Computed values

According to PBEsol+SOC, WMoCo8Al2 (P3m1) has a magnetic moment of 0.1 Bohr magnetons per atom.

According to PET-OMat-S (machine-learned potential), HfTaSi2C4 (P3m1) has an elastic constant C44 of 31.36 GPa, a ν_VRH of 0.335, a v_L (polycrystal) of 5.958 km/s, a S-wave velocity of the polycrystalline material of 2.966 km/s and a Debye temperature from elastic wave velocities of 423.5 K.